Relaxed structures from a DFT study of SiH3Cl adsorbed on Ni-terminated δ-Ni2Si(100) (axes b < a < c) precovered with 5.7 Cl per nm²

They can include metastable forms and reference structures, such as a clean host or a free molecule. Learned potentials proposed many of the starting structures, and made any amorphous part.

A slab (Cl7H3Ni48Si25), relaxed in rev-vdW-DF2 with the first 32 atoms held:
83
Lattice="10.2355 0 0 -0.551 10.2207 0 0 0 25" pbc="T T F"
Ni 0.311 1.679 6
Ni 7.85 4.234 6
Ni 5.154 6.789 6
Ni 2.457 9.344 6
Ni 4.737 0.949 6.646
Ni 2.041 3.504 6.646
Ni 9.58 6.059 6.646
Ni 6.883 8.614 6.646
Si 9.008 0.055 6.872
Si 6.311 2.61 6.872
Si 3.615 5.165 6.872
Si 0.918 7.72 6.872
Si 2.542 1.332 7.232
Si -0.155 3.887 7.232
Si 7.384 6.443 7.232
Si 4.687 8.998 7.232
Ni 8.507 2.226 7.459
Ni 5.81 4.782 7.459
Ni 3.114 7.337 7.459
Ni 0.417 9.892 7.459
Ni 6.777 0.401 8.104
Ni 4.081 2.956 8.104
Ni 1.384 5.511 8.104
Ni 8.923 8.067 8.104
Ni 0.762 2.154 8.508
Ni 8.3 4.709 8.508
Ni 5.604 7.264 8.508
Ni 2.907 9.819 8.508
Ni 9.268 0.329 9.154
Ni 6.571 2.884 9.154
Ni 3.874 5.439 9.154
Ni 1.178 7.994 9.154
Si 4.988 1.212 9.306
Si 2.289 3.769 9.312
Si 9.831 6.319 9.307
Si 7.131 8.878 9.297
Si 3.37 7.607 9.735
Si 8.757 2.49 9.765
Si 6.032 5.037 9.788
Si 0.66 10.132 9.782
Ni 2.78 1.584 9.904
Ni 7.618 6.691 9.899
Ni 4.932 9.254 9.923
Ni 0.095 4.149 9.956
Ni 7.2 0.846 10.532
Ni 4.5 3.399 10.565
Ni 1.853 5.992 10.573
Ni 9.337 8.51 10.557
Ni 0.374 1.702 11.014
Ni 7.869 4.29 11.015
Ni 5.121 6.801 11.103
Ni 2.47 9.33 11.078
Ni 4.674 0.916 11.54
Ni 6.86 8.546 11.529
Ni 2.039 3.453 11.56
Ni 9.519 6.048 11.552
Si 6.258 2.537 11.938
Si 8.393 10.215 11.925
Si 3.549 5.133 12.024
Si 0.88 7.657 11.955
Ni 8.474 2.183 12.213
Si 2.49 1.286 12.279
Si -0.132 3.906 12.334
Ni 5.767 4.735 12.348
Si 7.334 6.392 12.274
Si 4.651 8.95 12.271
Ni 0.373 9.845 12.351
Ni 3.079 7.328 12.568
Ni 6.767 0.378 12.872
Ni 1.383 5.522 12.914
Ni 4.071 2.98 13.02
Ni 8.945 8.07 13.019
H 3.321 7.809 14.026
Cl 9.274 3.013 14.198
Cl 2.838 1.715 14.449
Cl 5.703 3.809 14.425
H 1.111 5.337 14.427
Cl 7.736 6.765 14.441
Cl -0.385 9.608 14.478
Cl 5.274 9.569 14.538
Si 2.195 6.68 14.658
H 1.317 7.622 15.389
Cl 3.445 5.817 16.055

A slab (Cl7H3Ni48Si25), relaxed in rev-vdW-DF2 with the first 32 atoms held:
83
Lattice="10.2355 0 0 -0.551 10.2207 0 0 0 25" pbc="T T F"
Ni 0.311 1.679 6
Ni 7.85 4.234 6
Ni 5.154 6.789 6
Ni 2.457 9.344 6
Ni 4.737 0.949 6.646
Ni 2.041 3.504 6.646
Ni 9.58 6.059 6.646
Ni 6.883 8.614 6.646
Si 9.008 0.055 6.872
Si 6.311 2.61 6.872
Si 3.615 5.165 6.872
Si 0.918 7.72 6.872
Si 2.542 1.332 7.232
Si -0.155 3.887 7.232
Si 7.384 6.443 7.232
Si 4.687 8.998 7.232
Ni 8.507 2.226 7.459
Ni 5.81 4.782 7.459
Ni 3.114 7.337 7.459
Ni 0.417 9.892 7.459
Ni 6.777 0.401 8.104
Ni 4.081 2.956 8.104
Ni 1.384 5.511 8.104
Ni 8.923 8.067 8.104
Ni 0.762 2.154 8.508
Ni 8.3 4.709 8.508
Ni 5.604 7.264 8.508
Ni 2.907 9.819 8.508
Ni 9.268 0.329 9.154
Ni 6.571 2.884 9.154
Ni 3.874 5.439 9.154
Ni 1.178 7.994 9.154
Si 4.987 1.21 9.294
Si 2.296 3.765 9.289
Si 9.826 6.327 9.287
Si 7.129 8.877 9.288
Si 3.364 7.602 9.735
Si 8.764 2.497 9.762
Si 6.035 5.048 9.786
Si 0.67 10.134 9.781
Ni 2.788 1.577 9.907
Ni 0.104 4.16 9.9
Ni 7.613 6.7 9.904
Ni 4.93 9.252 9.923
Ni 7.211 0.859 10.543
Ni 9.346 8.507 10.549
Ni 4.494 3.408 10.555
Ni 1.841 5.982 10.572
Ni 0.329 1.687 11.039
Ni 7.859 4.248 11.039
Ni 5.116 6.823 11.114
Ni 2.49 9.324 11.095
Ni 4.731 0.904 11.539
Ni 2.044 3.427 11.521
Ni 9.502 6.051 11.518
Ni 6.846 8.604 11.531
Si 8.971 0.026 11.872
Si 6.284 2.568 11.878
Si 3.531 5.113 12.012
Si 0.864 7.636 11.954
Si -0.169 3.863 12.195
Si 2.524 1.261 12.268
Ni 5.76 4.743 12.343
Si 7.313 6.42 12.261
Si 4.64 8.938 12.294
Ni 0.382 9.837 12.348
Ni 8.508 2.225 12.412
Ni 3.037 7.281 12.567
Ni 1.332 5.442 12.904
Ni 6.847 0.467 12.994
Ni 4.103 2.959 13.003
Ni 8.927 8.091 12.999
H 3.204 7.708 14.069
Cl 2.88 1.681 14.434
H 1.038 5.214 14.401
Cl 7.723 6.793 14.427
Cl 8.058 1.741 14.516
Cl 5.505 4.033 14.458
Cl 5.153 9.432 14.452
Cl -0.295 9.531 14.477
Si 2.085 6.608 14.669
H 1.15 7.533 15.344
Cl 3.244 5.8 16.172

A slab (Cl7H3Ni48Si25), relaxed in rev-vdW-DF2 with the first 32 atoms held:
83
Lattice="10.2355 0 0 -0.551 10.2207 0 0 0 25" pbc="T T F"
Ni 0.311 1.679 6
Ni 7.85 4.234 6
Ni 5.154 6.789 6
Ni 2.457 9.344 6
Ni 4.737 0.949 6.646
Ni 2.041 3.504 6.646
Ni 9.58 6.059 6.646
Ni 6.883 8.614 6.646
Si 9.008 0.055 6.872
Si 6.311 2.61 6.872
Si 3.615 5.165 6.872
Si 0.918 7.72 6.872
Si 2.542 1.332 7.232
Si -0.155 3.887 7.232
Si 7.384 6.443 7.232
Si 4.687 8.998 7.232
Ni 8.507 2.226 7.459
Ni 5.81 4.782 7.459
Ni 3.114 7.337 7.459
Ni 0.417 9.892 7.459
Ni 6.777 0.401 8.104
Ni 4.081 2.956 8.104
Ni 1.384 5.511 8.104
Ni 8.923 8.067 8.104
Ni 0.762 2.154 8.508
Ni 8.3 4.709 8.508
Ni 5.604 7.264 8.508
Ni 2.907 9.819 8.508
Ni 9.268 0.329 9.154
Ni 6.571 2.884 9.154
Ni 3.874 5.439 9.154
Ni 1.178 7.994 9.154
Si 4.984 1.213 9.296
Si 2.29 3.765 9.291
Si 9.838 6.32 9.284
Si 7.13 8.888 9.288
Si 8.758 2.468 9.78
Si 6.066 5.051 9.764
Si 3.345 7.599 9.777
Si 0.663 10.151 9.752
Ni 2.783 1.589 9.92
Ni 0.09 4.131 9.904
Ni 7.644 6.718 9.866
Ni 4.918 9.258 9.904
Ni 4.518 3.416 10.549
Ni 7.204 0.842 10.56
Ni 1.802 5.959 10.554
Ni 9.366 8.536 10.592
Ni 7.867 4.237 11.043
Ni 5.161 6.809 11.042
Ni 0.341 1.671 11.097
Ni 2.458 9.37 11.075
Ni 4.694 0.943 11.545
Ni 2.033 3.476 11.538
Ni 9.572 5.987 11.517
Ni 6.81 8.611 11.52
Si 6.273 2.584 11.891
Si 3.593 5.13 11.886
Si 0.84 7.649 11.979
Si 8.4 10.194 11.996
Si 7.366 6.428 12.135
Si 2.495 1.301 12.286
Si -0.178 3.824 12.267
Si 4.622 8.979 12.268
Ni 8.469 2.176 12.363
Ni 5.819 4.792 12.419
Ni 3.067 7.298 12.354
Ni 0.37 9.819 12.477
Ni 6.776 0.433 13.011
Ni 4.152 3.041 13.002
Ni 1.405 5.525 13.007
Ni 8.878 8.024 12.958
H 0.994 10.133 13.818
Cl 0.168 4.258 14.431
Cl 5.006 9.365 14.434
Cl 7.88 1.779 14.508
Cl 2.948 1.864 14.469
Cl 5.375 4.307 14.528
Cl 2.719 6.68 14.497
Si -0.236 9.163 14.681
Cl 8.375 7.618 15.098
H 9.925 0.082 15.394
H 0.833 8.491 15.458

A slab (Cl7H3Ni48Si25), relaxed in rev-vdW-DF2 with the first 32 atoms held:
83
Lattice="10.2355 0 0 -0.551 10.2207 0 0 0 25" pbc="T T F"
Ni 0.311 1.679 6
Ni 7.85 4.234 6
Ni 5.154 6.789 6
Ni 2.457 9.344 6
Ni 4.737 0.949 6.646
Ni 2.041 3.504 6.646
Ni 9.58 6.059 6.646
Ni 6.883 8.614 6.646
Si 9.008 0.055 6.872
Si 6.311 2.61 6.872
Si 3.615 5.165 6.872
Si 0.918 7.72 6.872
Si 2.542 1.332 7.232
Si -0.155 3.887 7.232
Si 7.384 6.443 7.232
Si 4.687 8.998 7.232
Ni 8.507 2.226 7.459
Ni 5.81 4.782 7.459
Ni 3.114 7.337 7.459
Ni 0.417 9.892 7.459
Ni 6.777 0.401 8.104
Ni 4.081 2.956 8.104
Ni 1.384 5.511 8.104
Ni 8.923 8.067 8.104
Ni 0.762 2.154 8.508
Ni 8.3 4.709 8.508
Ni 5.604 7.264 8.508
Ni 2.907 9.819 8.508
Ni 9.268 0.329 9.154
Ni 6.571 2.884 9.154
Ni 3.874 5.439 9.154
Ni 1.178 7.994 9.154
Si 4.991 1.209 9.293
Si 2.29 3.767 9.294
Si 9.826 6.326 9.293
Si 7.133 8.879 9.294
Si 8.751 2.496 9.774
Si 6.054 5.052 9.765
Si 3.371 7.595 9.766
Si 0.673 10.15 9.773
Ni 2.789 1.587 9.9
Ni 0.086 4.148 9.899
Ni 7.628 6.706 9.914
Ni 4.938 9.256 9.915
Ni 4.515 3.405 10.523
Ni 1.809 5.968 10.521
Ni 7.229 0.862 10.572
Ni 9.357 8.543 10.572
Ni 0.304 1.671 11.045
Ni 7.843 4.257 11.075
Ni 5.178 6.814 11.105
Ni 2.481 9.341 11.073
Ni 4.745 0.894 11.536
Ni 1.993 3.452 11.533
Ni 9.524 6.062 11.535
Ni 6.877 8.608 11.54
Si 8.985 0.03 11.947
Si 6.271 2.561 11.921
Si 3.543 5.089 11.915
Si 0.87 7.677 11.916
Si 2.553 1.308 12.221
Si -0.179 3.894 12.22
Si 7.33 6.414 12.277
Si 4.662 8.941 12.278
Ni 8.497 2.229 12.448
Ni 5.749 4.732 12.392
Ni 3.066 7.273 12.384
Ni 0.421 9.882 12.447
Ni 4.058 2.922 12.923
Ni 1.351 5.483 12.919
Ni 6.815 0.439 13.027
Ni 8.96 8.105 13.027
Cl 7.726 6.811 14.44
Cl 5.029 9.363 14.434
Cl 5.143 4.048 14.502
Cl 2.398 6.648 14.489
Cl 8.011 1.69 14.555
Cl -0.085 9.363 14.553
H 5.359 6.7 16.455
H 3.453 5.544 17.462
Si 4.408 6.674 17.597
Cl 3.336 8.448 17.583
H 5.142 6.591 18.886

A slab (Cl6Ni48Si24), relaxed in rev-vdW-DF2 with the first 32 atoms held:
78
Lattice="10.2355 0 0 -0.551 10.2207 0 0 0 25" pbc="T T F"
Ni 0.311 1.679 6
Ni 7.85 4.234 6
Ni 5.154 6.789 6
Ni 2.457 9.344 6
Ni 4.737 0.949 6.646
Ni 2.041 3.504 6.646
Ni 9.58 6.059 6.646
Ni 6.883 8.614 6.646
Si 9.008 0.055 6.872
Si 6.311 2.61 6.872
Si 3.615 5.165 6.872
Si 0.918 7.72 6.872
Si 2.542 1.332 7.232
Si -0.155 3.887 7.232
Si 7.384 6.443 7.232
Si 4.687 8.998 7.232
Ni 8.507 2.226 7.459
Ni 5.81 4.782 7.459
Ni 3.114 7.337 7.459
Ni 0.417 9.892 7.459
Ni 6.777 0.401 8.104
Ni 4.081 2.956 8.104
Ni 1.384 5.511 8.104
Ni 8.923 8.067 8.104
Ni 0.762 2.154 8.508
Ni 8.3 4.709 8.508
Ni 5.604 7.264 8.508
Ni 2.907 9.819 8.508
Ni 9.268 0.329 9.154
Ni 6.571 2.884 9.154
Ni 3.874 5.439 9.154
Ni 1.178 7.994 9.154
Si 4.987 1.216 9.299
Si 2.288 3.77 9.317
Si 9.832 6.321 9.317
Si 7.137 8.878 9.299
Si 8.747 2.48 9.775
Si 6.041 5.032 9.784
Si 3.361 7.597 9.764
Si 0.655 10.135 9.784
Ni 2.782 1.588 9.9
Ni 0.078 4.133 9.937
Ni 7.626 6.696 9.9
Ni 4.935 9.259 9.908
Ni 1.79 5.94 10.495
Ni 7.206 0.854 10.552
Ni 4.496 3.425 10.581
Ni 9.368 8.506 10.581
Ni 0.361 1.702 11.026
Ni 7.87 4.285 11.026
Ni 5.217 6.803 11.078
Ni 2.467 9.409 11.078
Ni 4.695 0.941 11.53
Ni 6.878 8.572 11.531
Ni 2.038 3.442 11.567
Ni 9.518 6.053 11.567
Si 8.947 0.006 11.965
Si 6.265 2.546 11.965
Si 3.556 5.115 12.057
Si 0.871 7.659 12.058
Ni 3.089 7.311 12.162
Si 4.652 8.96 12.243
Si 2.503 1.295 12.28
Ni 8.475 2.193 12.264
Si -0.133 3.91 12.317
Si 7.349 6.402 12.28
Ni 5.785 4.733 12.383
Ni 0.37 9.864 12.383
Ni 1.396 5.524 12.813
Ni 6.76 0.382 12.905
Ni 4.112 2.969 13.049
Ni 8.934 8.099 13.049
Cl 9.303 3.066 14.234
Cl 5.095 9.426 14.435
Cl 2.891 1.665 14.452
Cl 5.41 4.145 14.542
Cl 7.699 6.808 14.452
Cl -0.202 9.463 14.541
